HSE06 run on Si-I, Sb_{Si}–Se_{Si} complex, charge 0, spin 1/2, about C3v symmetry, nucleus: Si with 4 Si at 2.36 Å, 4.46 Å from the atom with the most spin, mean of 3 alike (remark: probably depends on the cell's size; the isotropic part lacks core polarization) finished: principal ²⁹Si hyperfine value (smallest in size) = -14.5 MHz, principal ²⁹Si hyperfine value (middle in size) = -14.7 MHz, principal ²⁹Si hyperfine value (largest in size) = -14.8 MHz
HSE06 run on 4H-CSi in P63mc, hexagonal, Mg_{Si}–C_{i} complex, 4H polytype, charge +1, spin 1/2, on the quasi-cubic site of Si, about Cs symmetry, nucleus: Si with 4 C at 1.87 to 1.95 Å, 3.04 Å from the atom with the most spin, mean of 2 alike (remark: the isotropic part lacks core polarization) finished: principal ²⁹Si hyperfine value (smallest in size) = -9.78 MHz, principal ²⁹Si hyperfine value (middle in size) = -10.5 MHz, principal ²⁹Si hyperfine value (largest in size) = -16.8 MHz